Q: What does r²SCAN give for AgCuSn (space group Immm, No. 71)?
A: The volume-normalized absorption cross section of a small nanosphere in water (400–700 nm) is 18 μm²/μm³ and the volume-normalized absorption cross section of a small nanosphere in water (700–1350 nm) is 1.9 μm²/μm³.